DFT results

| compound | symmetry | case | experimental value | theory | remark | result |
|---|---|---|---|---|---|---|
| Hg1 N2 Sn1 | R3m | uniaxial strain ε = -2.4% along [11$\bar{2}$0] | - | PBEsol | - | DOS within ~0.2 eV of E$_F$ 0.227 states/eV per atom; ⟨v$_F$⟩ 1.730 10⁵ m/s; elastic strain energy 2.028 meV per atom; uniaxial stress σ (positive in tension) -1.753 GPa |
| Pt3 Se5 Te1 | P3m1 | - | - | LDA | - | DOS within ~0.2 eV of E$_F$ 0.337 states/eV per atom |
| Fe2Pt3Ni3 | P4mm | - | - | PBEsol | - | DOS within ~0.2 eV of E$_F$ 0.937 states/eV per atom; spin polarisation of the electronic states near the Fermi level -54.38 %; highest spin magnetic moment among all atomic sites 3.026 μB |
| C3 Ti1 Zr2 | I4/mmm | - | - | PBE | - | DOS within ~0.2 eV of E$_F$ 0.142 states/eV per atom; Drude ħω_p (rms average over x, y and z) 2.734 eV; intraband plasma frequency ω$_p$ (E ∥ ab) 2.658 eV; intraband plasma frequency ω$_p$ (E ∥ c) 2.879 eV; (ρλ)_avg over directions 37.19 10⁻¹⁶ Ω m²; basal-plane ρλ 38.41 10⁻¹⁶ Ω m² |
| ordered Sn$_{0.5}$Ge$_{0.5}$ | P$\bar{3}$m1 | - | - | r²SCAN | - | DOS within ~0.2 eV of E$_F$ 0.181 states/eV per atom; ⟨v$_F$⟩ 4.384 10⁵ m/s; shear modulus (VRH average) 26.44 GPa; E$_{VRH}$ 67.63 GPa; single-crystal elastic constant C11 81.15 GPa; single-crystal elastic constant C12 35.68 GPa |
| SbPbS2 | P63/mmc | - | - | r²SCAN | - | DOS within ~0.2 eV of E$_F$ 0.297 states/eV per atom |
| SnC | P3m1 | - | - | rev-vdW-DF2 | - | DOS within ~0.2 eV of E$_F$ 0.230 states/eV per atom |
| PdPtAsI | - | sheet, -1% biaxial strain in its plane | - | PBE | - | DOS within ~0.2 eV of E$_F$ 0.428 states/eV per atom |
| C1 W2 | Pnnm | - | - | r2SCAN+SOC | - | DOS within ~0.2 eV of E$_F$ 0.469 states/eV per atom; energy relative to the Pbcn phase 4.75 meV per atom |
| Co2 Pt3 Rh1 | P4/mmm | uniaxial [100] strain of +1%, laterally clamped | - | PBE | - | DOS within ~0.2 eV of E$_F$ 1.365 states/eV per atom; spin polarisation of the electronic states near the Fermi level -18.27 %; highest spin magnetic moment among all atomic sites 1.993 μB; elastic strain energy 1.837 meV per atom; uniaxial stress σ (positive in tension) 3.964 GPa |
| VSnTe4 | P2/m | - | - | r²SCAN | not the ground state | DOS within ~0.2 eV of E$_F$ 0.640 states/eV per atom; spin polarisation of the electronic states near the Fermi level 24.06 %; highest spin magnetic moment among all atomic sites 1.702 μB |
| Mo1 N4 W2 Zr1 | P2/m | uniaxial strain ε = +1.6% along [100] | - | PBE | doubtful: the k-mesh, or the interpolation on it, may be too coarse | DOS within ~0.2 eV of E$_F$ 0.422 states/eV per atom |
| Pd3Ni3GeSi2 | P-6 | -2% biaxial strain in the (0001) plane | - | PBE | - | DOS within ~0.2 eV of E$_F$ 0.264 states/eV per atom |
| YNi2Si2 | I4/mmm | +1.6% uniaxial strain along [100] | - | LDA | - | DOS within ~0.2 eV of E$_F$ 0.595 states/eV per atom |
| NbTi3C4 | Pmmm | - | - | PBEsol | doubtful: the k-mesh, or the interpolation on it, may be too coarse | DOS within ~0.2 eV of E$_F$ 0.244 states/eV per atom |
| ordered Ta$_{0.4}$Nb$_{0.6}$N | C2/m | pressure: 8 GPa | - | r²SCAN | - | DOS within ~0.2 eV of E$_F$ 0.332 states/eV per atom |
| Sn2GePb | P-4m2 | - | - | vdW-DF2 | - | DOS within ~0.2 eV of E$_F$ 0.283 states/eV per atom; shear modulus (VRH average) 11.47 GPa; E$_{VRH}$ 30.05 GPa; single-crystal elastic constant C11 43.00 GPa; single-crystal elastic constant C12 13.91 GPa; single-crystal elastic constant C13 21.39 GPa |
| ordered Hf$_{0.6}$Zr$_{0.4}$N | R$\bar{3}$m | pressure: 8 GPa | - | r²SCAN | - | DOS within ~0.2 eV of E$_F$ 0.309 states/eV per atom |
| NiAs-type FeTe | - | - | FeTe (P4/nmm): ordered moment = 2 μB (for Fe) | rSCAN | - | DOS within ~0.2 eV of E$_F$ 0.862 states/eV per atom; ⟨v$_F$⟩ 3.642 10⁵ m/s; spin polarisation of the electronic states near the Fermi level -42.52 %; highest spin magnetic moment among all atomic sites 2.374 μB |
| rock-salt TiN | Fm-3m | - | - | optB88-vdW | - | DOS within ~0.2 eV of E$_F$ 0.432 states/eV per atom; ⟨v$_F$⟩ 6.892 10⁵ m/s |
| Ag1 Co1 Ge2 La1 | I$\bar{4}$m2 | - | - | PBEsol | - | DOS within ~0.2 eV of E$_F$ 0.742 states/eV per atom; spin polarisation of the electronic states near the Fermi level -46.17 %; highest spin magnetic moment among all atomic sites 1.144 μB |
| L12 Ag$_3$In | - | (110) biaxial strain, ε = +0.5% | - | PBE | - | DOS within ~0.2 eV of E$_F$ 0.289 states/eV per atom; ⟨v$_F$⟩ 12.44 10⁵ m/s |
| Ge1 Ir1 Pd1 | P4/nmm | - | - | r²SCAN | - | DOS within ~0.2 eV of E$_F$ 0.621 states/eV per atom |
| Ir1 O4 Ru1 | Cmmm | -2.25% biaxial strain in (100), no Poisson relaxation | - | PBEsol | - | DOS within ~0.2 eV of E$_F$ 0.448 states/eV per atom; elastic strain energy 28.87 meV per atom; direction-averaged in-plane stress σ$_{ip}$ (positive for tension) -20.32 GPa |
| In1 Li3 | Fm$\bar{3}$m | - | - | PBEsol | - | DOS within ~0.2 eV of E$_F$ 0.404 states/eV per atom; ⟨v$_F$⟩ 8.373 10⁵ m/s |
| Al1 Co1 Mn1 Ni1 | P4mm | - | - | PBEsol | - | DOS within ~0.2 eV of E$_F$ 0.510 states/eV per atom; spin polarisation of the electronic states near the Fermi level 35.00 %; highest spin magnetic moment among all atomic sites 3.027 μB |
| As | Pm-3m | - | - | WC | - | DOS within ~0.2 eV of E$_F$ 0.441 states/eV per atom; ⟨v$_F$⟩ 15.84 10⁵ m/s |
| C1 Cr1 Mo1 N1 | R3m | - | - | revPBE | - | DOS within ~0.2 eV of E$_F$ 0.390 states/eV per atom; ⟨v$_F$⟩ 3.449 10⁵ m/s; spin polarisation of the electronic states near the Fermi level -14.20 %; highest spin magnetic moment among all atomic sites 1.473 μB |
| Se4 Ta1 | P4/mcc | - | - | vdW-DF-C09 | - | DOS within ~0.2 eV of E$_F$ 0.265 states/eV per atom |
| TiC | P63/mmc | -2% biaxial strain in the (10-10) plane | - | PBEsol | - | DOS within ~0.2 eV of E$_F$ 0.126 states/eV per atom; elastic strain energy 10.60 meV per atom; direction-averaged in-plane stress σ$_{ip}$ (positive for tension) -7.351 GPa |
| Mo1 Ru1 Si1 | F$\bar{4}$3m | - | - | PBEsol | - | DOS within ~0.2 eV of E$_F$ 0.176 states/eV per atom; ⟨v$_F$⟩ 3.641 10⁵ m/s; shear modulus (VRH average) 80.62 GPa; E$_{VRH}$ 216.5 GPa; single-crystal elastic constant C11 307.4 GPa; single-crystal elastic constant C12 190.7 GPa |
| TaNi2 | I4/mmm | at 5 GPa | - | PBE | - | DOS within ~0.2 eV of E$_F$ 0.432 states/eV per atom; ⟨v$_F$⟩ 4.231 10⁵ m/s |